First-principles data

compound; symmetry; functional; hole effective mass mh* harmonically averaged over directions [m₀]
Cd₃Al₃SbAs₂Se₃; #8; rSCAN; 0.239
KCd₂InTe₄; #121; DFT-LDA; 0.240